According to r2SCAN, tantalum metal in Im-3m (in uniaxial strain normal to (100), lateral lattice held) has a lowest normal-mode frequency of a small supercell at tensile strain ε = 18% (centre-of-mass translations omitted, negative for an unstable mode) of 1.15 THz.

At the r2SCAN level, W in Im-3m (in compression along [111], other stresses relaxed) (remark: past the first instability in r2SCAN) shows a lowest phonon frequency at 18% compressive strain (small-supercell wavevectors, translational modes excluded, negative if imaginary) of 1.17 THz, a lowest phonon frequency at 20% compressive strain (small-supercell wavevectors, translational modes excluded, negative if imaginary) of -1.91 THz and a lowest phonon frequency at 30% compressive strain (small-supercell wavevectors, translational modes excluded, negative if imaginary) of -8.94 THz.

According to r2SCAN, germanium in Fd-3m (under a constant hydrostatic pressure of 8 GPa, in tension along [100], other stresses relaxed, stress and strain counted from the hydrostatic state) has a lowest normal-mode frequency of a small supercell at tensile strain ε = 15% (centre-of-mass translations omitted, negative for an unstable mode) of 1.86 THz and a lowest normal-mode frequency of a small supercell at tensile strain ε = 20% (centre-of-mass translations omitted, negative for an unstable mode) of 1.58 THz.

At the r2SCAN level, titanium mononitride in Fm-3m (in compression along [110], other stresses relaxed) (remark: past the first instability in r2SCAN) shows a lowest phonon frequency at 20% compressive strain (small-supercell wavevectors, translational modes excluded, negative if imaginary) of -1.50 THz and a lowest phonon frequency at 22% compressive strain (small-supercell wavevectors, translational modes excluded, negative if imaginary) of -2.56 THz.

According to r2SCAN, aluminum oxide in R-3c (corundum-type structure, in shear on (0001) along [2-1-10], other stresses relaxed) has a minimum phonon frequency over q-points commensurate with a small supercell at a shear strain of 17.5% (excluding acoustic modes at Γ, imaginary given as negative) of 3.98 THz.

According to r2SCAN, indium(III) phosphide in F-43m (in shear on (001) along [110], other stresses relaxed) has a minimum phonon frequency over q-points commensurate with a small supercell at a shear strain of 28% (excluding acoustic modes at Γ, imaginary given as negative) of 1.07 THz.

At the r2SCAN level, C in Fd-3m (in shear on (001) along [110], other stresses relaxed) shows a minimum phonon frequency over q-points commensurate with a small supercell at a shear strain of 14% (excluding acoustic modes at Γ, imaginary given as negative) of 18.10 THz and a minimum phonon frequency over q-points commensurate with a small supercell at a shear strain of 17.5% (excluding acoustic modes at Γ, imaginary given as negative) of 16.20 THz.

According to r2SCAN, Al in Fm-3m (in shear on (111) along [-1-12], other stresses relaxed) has a minimum phonon frequency over q-points commensurate with a small supercell at a shear strain of 14% (excluding acoustic modes at Γ, imaginary given as negative) of 1.91 THz.

At the r2SCAN level, zirconium diboride in P6/mmm (AlB2-type structure, in shear on (11-20) along [0001], other stresses relaxed) shows a minimum phonon frequency over q-points commensurate with a small supercell at a shear strain of 14% (excluding acoustic modes at Γ, imaginary given as negative) of 4.11 THz and a minimum phonon frequency over q-points commensurate with a small supercell at a shear strain of 21% (excluding acoustic modes at Γ, imaginary given as negative) of 2.48 THz.

At the r2SCAN level, gallium(III) oxide in C2/m (β-gallia-type structure, axes b < c < a, β = 104°, in compression along [010], other stresses relaxed) shows a lowest phonon frequency at 8% compressive strain (small-supercell wavevectors, translational modes excluded, negative if imaginary) of 2.89 THz and a lowest phonon frequency at 10% compressive strain (small-supercell wavevectors, translational modes excluded, negative if imaginary) of 2.77 THz.